Calculated properties

| Compound | Case | Functional | Result |
|---|---|---|---|
| an isolated pair of neutral Mn and Ga atoms | lowest electronic state found, spin-unrestricted | scalar-relativistic r²SCAN | ⟨S²⟩(R = 0.25 Å) 0.00; ⟨S²⟩(R = 0.3 Å) 0.00; ⟨S²⟩(R = 0.35 Å) 0.00; ⟨S²⟩(R = 0.4 Å) 0.00; ⟨S²⟩(R = 0.45 Å) 0.00; ⟨S²⟩(R = 0.5 Å) 0.00 |
| hydrogen–lanthanum neutral-atom pair in isolation | lowest-lying state found, unrestricted orbitals | scalar-relativistic r²SCAN | ⟨S²⟩(R = 0.6 Å) 0.47; ⟨S²⟩(R = 0.7 Å) 0.19; ⟨S²⟩(R = 0.8 Å) 0.00; ⟨S²⟩(R = 0.9 Å) 0.00; ⟨S²⟩(R = 1 Å) 0.00; ⟨S²⟩(R = 1.1 Å) 0.00 |
| strontium–antimony neutral-atom pair in isolation | lowest-lying state found, unrestricted orbitals | scalar-relativistic r²SCAN | ⟨S²⟩(R = 0.3 Å) 8.75; ⟨S²⟩(R = 0.35 Å) 3.77; ⟨S²⟩(R = 0.4 Å) 3.75; ⟨S²⟩(R = 0.45 Å) 3.76; ⟨S²⟩(R = 0.5 Å) 8.76; ⟨S²⟩(R = 0.6 Å) 3.77 |
| cobalt–lutetium neutral-atom pair in isolation | lowest-lying state found, unrestricted orbitals | scalar-relativistic r²SCAN | ⟨S²⟩(R = 0.3 Å) 1.43; ⟨S²⟩(R = 0.35 Å) 6.01; ⟨S²⟩(R = 0.4 Å) 6.01; ⟨S²⟩(R = 0.45 Å) 2.04; ⟨S²⟩(R = 0.5 Å) 2.01; ⟨S²⟩(R = 0.6 Å) 2.02 |
| selenium–cadmium neutral-atom pair in isolation | lowest-lying state found, unrestricted orbitals | scalar-relativistic r²SCAN | ⟨S²⟩(R = 0.3 Å) 0.00; ⟨S²⟩(R = 0.35 Å) 2.00; ⟨S²⟩(R = 0.4 Å) 1.00; ⟨S²⟩(R = 0.45 Å) 2.01; ⟨S²⟩(R = 0.5 Å) 0.58; ⟨S²⟩(R = 0.6 Å) 2.00 |
| vanadium–thallium neutral-atom pair in isolation | lowest-lying state found, unrestricted orbitals | scalar-relativistic r²SCAN | ⟨S²⟩(R = 0.7 Å) 2.02; ⟨S²⟩(R = 0.8 Å) 2.02; ⟨S²⟩(R = 0.9 Å) 2.01; ⟨S²⟩(R = 1 Å) 2.02; ⟨S²⟩(R = 1.1 Å) 6.01; ⟨S²⟩(R = 1.2 Å) 6.01 |
| ruthenium–bismuth neutral-atom pair in isolation | lowest-lying state found, unrestricted orbitals | scalar-relativistic r²SCAN | ⟨S²⟩(R = 1.5 Å) 0.75; ⟨S²⟩(R = 1.6 Å) 0.75; ⟨S²⟩(R = 1.8 Å) 0.79; ⟨S²⟩(R = 2 Å) 0.87; ⟨S²⟩(R = 2.2 Å) 1.21; ⟨S²⟩(R = 2.4 Å) 1.73 |
| strontium–tellurium neutral-atom pair in isolation | lowest-lying state found, unrestricted orbitals | scalar-relativistic r²SCAN | ⟨S²⟩(R = 0.3 Å) 2.03; ⟨S²⟩(R = 0.35 Å) 2.02; ⟨S²⟩(R = 0.4 Å) 2.00; ⟨S²⟩(R = 0.45 Å) 1.02; ⟨S²⟩(R = 0.5 Å) 12.01; ⟨S²⟩(R = 0.6 Å) 2.01 |
| an isolated pair of neutral Co and Ta atoms | lowest electronic state found, spin-unrestricted | scalar-relativistic r²SCAN | ⟨S²⟩(R = 0.3 Å) 6.01; ⟨S²⟩(R = 0.35 Å) 6.01; ⟨S²⟩(R = 0.4 Å) 6.10; ⟨S²⟩(R = 0.45 Å) 6.03; ⟨S²⟩(R = 0.5 Å) 6.01; ⟨S²⟩(R = 0.6 Å) 6.00 |
| lithium–gallium neutral-atom pair in isolation | lowest-lying state found, unrestricted orbitals | scalar-relativistic r²SCAN | ⟨S²⟩(R = 0.7 Å) 2.02; ⟨S²⟩(R = 0.8 Å) 2.02; ⟨S²⟩(R = 0.9 Å) 2.02; ⟨S²⟩(R = 1 Å) 2.02; ⟨S²⟩(R = 1.1 Å) 2.02; ⟨S²⟩(R = 1.2 Å) 2.02 |
| technetium–bismuth neutral-atom pair in isolation | lowest-lying state found, unrestricted orbitals | scalar-relativistic r²SCAN | ⟨S²⟩(R = 0.9 Å) 0.00; ⟨S²⟩(R = 1 Å) 2.01; ⟨S²⟩(R = 1.1 Å) 2.01; ⟨S²⟩(R = 1.2 Å) 2.01; ⟨S²⟩(R = 1.3 Å) 0.00; ⟨S²⟩(R = 1.4 Å) 0.00 |
| copper–rhodium neutral-atom pair in isolation | lowest-lying state found, unrestricted orbitals | scalar-relativistic r²SCAN | ⟨S²⟩(R = 2.2 Å) 2.03 |
| lanthanum–tantalum neutral-atom pair in isolation | lowest-lying state found, unrestricted orbitals | scalar-relativistic r²SCAN | ⟨S²⟩(R = 1.5 Å) 1.01; ⟨S²⟩(R = 1.6 Å) 1.01; ⟨S²⟩(R = 1.8 Å) 1.01; ⟨S²⟩(R = 2 Å) 2.03; ⟨S²⟩(R = 2.2 Å) 2.05 |
| isolated neutral Ge–Ge diatomic system | lowest-lying state found, unrestricted orbitals | scalar-relativistic r²SCAN | ⟨S²⟩(R = 0.25 Å) 2.00; ⟨S²⟩(R = 0.3 Å) 0.00; ⟨S²⟩(R = 0.35 Å) 0.00; ⟨S²⟩(R = 0.4 Å) 0.00; ⟨S²⟩(R = 0.45 Å) 6.00; ⟨S²⟩(R = 0.5 Å) 2.01 |
| an isolated pair of neutral I and Re atoms | lowest electronic state found, spin-unrestricted | scalar-relativistic r²SCAN | ⟨S²⟩(R = 0.4 Å) 0.00; ⟨S²⟩(R = 0.45 Å) 0.61; ⟨S²⟩(R = 0.5 Å) 2.00; ⟨S²⟩(R = 0.6 Å) 1.00; ⟨S²⟩(R = 0.7 Å) 2.01; ⟨S²⟩(R = 0.8 Å) 2.01 |
| aluminum–lanthanum neutral-atom pair in isolation | lowest-lying state found, unrestricted orbitals | scalar-relativistic r²SCAN | ⟨S²⟩(R = 0.25 Å) 3.00; ⟨S²⟩(R = 0.3 Å) 6.00; ⟨S²⟩(R = 0.35 Å) 2.04; ⟨S²⟩(R = 0.4 Å) 2.02; ⟨S²⟩(R = 0.45 Å) 2.01; ⟨S²⟩(R = 0.5 Å) 2.01 |
| an isolated pair of neutral He and Au atoms | lowest electronic state found, spin-unrestricted | scalar-relativistic r²SCAN | ⟨S²⟩(R = 0.35 Å) 0.75; ⟨S²⟩(R = 0.4 Å) 0.75; ⟨S²⟩(R = 0.45 Å) 0.75; ⟨S²⟩(R = 0.5 Å) 0.75; ⟨S²⟩(R = 0.6 Å) 0.75; ⟨S²⟩(R = 0.7 Å) 0.75 |
| oxygen–barium neutral-atom pair in isolation | lowest-lying state found, unrestricted orbitals | scalar-relativistic r²SCAN | ⟨S²⟩(R = 0.5 Å) 2.02; ⟨S²⟩(R = 0.6 Å) 0.00; ⟨S²⟩(R = 0.7 Å) 0.00; ⟨S²⟩(R = 0.8 Å) 0.00; ⟨S²⟩(R = 0.9 Å) 0.00; ⟨S²⟩(R = 1 Å) 0.00 |
| copper–gallium neutral-atom pair in isolation | lowest-lying state found, unrestricted orbitals | scalar-relativistic r²SCAN | ⟨S²⟩(R = 0.25 Å) 2.00; ⟨S²⟩(R = 0.3 Å) 2.00; ⟨S²⟩(R = 0.35 Å) 2.00; ⟨S²⟩(R = 0.4 Å) 2.00; ⟨S²⟩(R = 0.45 Å) 2.00; ⟨S²⟩(R = 0.5 Å) 2.01 |
| sodium–vanadium neutral-atom pair in isolation | lowest-lying state found, unrestricted orbitals | scalar-relativistic r²SCAN | ⟨S²⟩(R = 0.45 Å) 0.00; ⟨S²⟩(R = 0.5 Å) 0.00; ⟨S²⟩(R = 0.6 Å) 0.00; ⟨S²⟩(R = 0.7 Å) 0.00; ⟨S²⟩(R = 0.8 Å) 0.00; ⟨S²⟩(R = 0.9 Å) 2.04 |
| helium–lanthanum neutral-atom pair in isolation | lowest-lying state found, unrestricted orbitals | scalar-relativistic r²SCAN | ⟨S²⟩(R = 2.4 Å) 3.75; ⟨S²⟩(R = 2.6 Å) 3.75; ⟨S²⟩(R = 2.8 Å) 3.75; ⟨S²⟩(R = 3 Å) 3.75; ⟨S²⟩(R = 3.25 Å) 3.75 |
| lithium–rhodium neutral-atom pair in isolation | lowest-lying state found, unrestricted orbitals | scalar-relativistic r²SCAN | ⟨S²⟩(R = 0.1 Å) 0.00; ⟨S²⟩(R = 0.125 Å) 0.00; ⟨S²⟩(R = 0.15 Å) 0.00; ⟨S²⟩(R = 0.2 Å) 0.00; ⟨S²⟩(R = 0.25 Å) 0.00; ⟨S²⟩(R = 0.3 Å) 0.00 |
| helium–cadmium neutral-atom pair in isolation | lowest-lying state found, unrestricted orbitals | scalar-relativistic r²SCAN | ⟨S²⟩(R = 2.2 Å) 0.00; ⟨S²⟩(R = 2.4 Å) 0.00; ⟨S²⟩(R = 2.6 Å) 0.00; ⟨S²⟩(R = 2.8 Å) 0.00; ⟨S²⟩(R = 3 Å) 0.00; ⟨S²⟩(R = 3.25 Å) 0.00 |
| potassium–rubidium neutral-atom pair in isolation | lowest-lying state found, unrestricted orbitals | scalar-relativistic r²SCAN | ⟨S²⟩(R = 1.2 Å) 2.24; ⟨S²⟩(R = 1.3 Å) 0.00; ⟨S²⟩(R = 1.4 Å) 0.00; ⟨S²⟩(R = 1.5 Å) 0.00; ⟨S²⟩(R = 1.6 Å) 0.00; ⟨S²⟩(R = 1.8 Å) 0.00 |
| yttrium–niobium neutral-atom pair in isolation | lowest-lying state found, unrestricted orbitals | scalar-relativistic r²SCAN | ⟨S²⟩(R = 1.4 Å) 1.01; ⟨S²⟩(R = 1.5 Å) 1.01; ⟨S²⟩(R = 1.6 Å) 1.01; ⟨S²⟩(R = 1.8 Å) 1.01; ⟨S²⟩(R = 2 Å) 2.05; ⟨S²⟩(R = 2.2 Å) 2.17 |
| lithium–copper neutral-atom pair in isolation | lowest-lying state found, unrestricted orbitals | scalar-relativistic r²SCAN | ⟨S²⟩(R = 1.3 Å) 0.00; ⟨S²⟩(R = 1.4 Å) 0.00; ⟨S²⟩(R = 1.5 Å) 0.00; ⟨S²⟩(R = 1.6 Å) 0.00; ⟨S²⟩(R = 1.8 Å) 0.00 |
| an isolated pair of neutral Cl and Sb atoms | lowest electronic state found, spin-unrestricted | scalar-relativistic r²SCAN | ⟨S²⟩(R = 1.2 Å) 2.01; ⟨S²⟩(R = 1.3 Å) 2.01; ⟨S²⟩(R = 1.4 Å) 2.01; ⟨S²⟩(R = 1.5 Å) 2.01; ⟨S²⟩(R = 1.6 Å) 2.01; ⟨S²⟩(R = 1.8 Å) 2.01 |
| beryllium–gold neutral-atom pair in isolation | lowest-lying state found, unrestricted orbitals | scalar-relativistic r²SCAN | ⟨S²⟩(R = 1.6 Å) 0.76; ⟨S²⟩(R = 1.8 Å) 0.76 |
| beryllium–iron neutral-atom pair in isolation | lowest-lying state found, unrestricted orbitals | scalar-relativistic r²SCAN | ⟨S²⟩(R = 0.35 Å) 0.00; ⟨S²⟩(R = 0.4 Å) 0.00; ⟨S²⟩(R = 0.45 Å) 0.00; ⟨S²⟩(R = 0.5 Å) 0.00; ⟨S²⟩(R = 0.6 Å) 0.00; ⟨S²⟩(R = 0.7 Å) 0.00 |
| indium–tungsten neutral-atom pair in isolation | lowest-lying state found, unrestricted orbitals | scalar-relativistic r²SCAN | ⟨S²⟩(R = 0.9 Å) 0.77; ⟨S²⟩(R = 1 Å) 3.76; ⟨S²⟩(R = 1.1 Å) 3.76; ⟨S²⟩(R = 1.2 Å) 3.76; ⟨S²⟩(R = 1.3 Å) 3.78; ⟨S²⟩(R = 1.4 Å) 3.90 |
| magnesium–platinum neutral-atom pair in isolation | lowest-lying state found, unrestricted orbitals | scalar-relativistic r²SCAN | ⟨S²⟩(R = 0.25 Å) 0.00; ⟨S²⟩(R = 0.3 Å) 2.02; ⟨S²⟩(R = 0.35 Å) 2.01; ⟨S²⟩(R = 0.4 Å) 2.01; ⟨S²⟩(R = 0.45 Å) 0.00; ⟨S²⟩(R = 0.5 Å) 2.01 |
| neon–rhodium neutral-atom pair in isolation | lowest-lying state found, unrestricted orbitals | scalar-relativistic r²SCAN | ⟨S²⟩(R = 0.5 Å) 0.79; ⟨S²⟩(R = 0.6 Å) 0.79; ⟨S²⟩(R = 0.7 Å) 0.79; ⟨S²⟩(R = 0.8 Å) 0.80; ⟨S²⟩(R = 0.9 Å) 0.77; ⟨S²⟩(R = 1 Å) 0.76 |